DFT results

elementary step HI_ad → H_ad + I_ad on the Ru(0001) surface in the presence of 6.9 coadsorbed CH3 per nm², periodic surface cell of 1.02 square nanometres; RPBE//rev-vdW-DF2 (remark: the saddle has no imaginary mode on a rigid slab; the clean surface's value is doubtful; the saddle is mainly another motion than the bond's breaking; it binds differently on the clean surface); difference in gas-referenced transition-state energy between the covered and clean surfaces (covered − clean) 0.97 eV
the reaction CF3CHO* → CF3CO* + H* on Ir(111) precovered with 3.9 N per nm², 1.03 nm² cell; rev-vdW-DF2 (remark: this method missed its lab check on clean surfaces' barriers; the clean surface's value is doubtful); difference in gas-referenced transition-state energy between the covered and clean surfaces (covered − clean) 0.33 eV
the reaction CH3OH* → CH2OH* + H* on Mo(321) precovered with 1.2 PhEt per nm², 1.67 nm² cell, PhEt: ethylbenzene; RPBE//rev-vdW-DF2 (remark: the clean surface's cell may differ in width); difference in gas-referenced transition-state energy between the covered and clean surfaces (covered − clean) 0.25 eV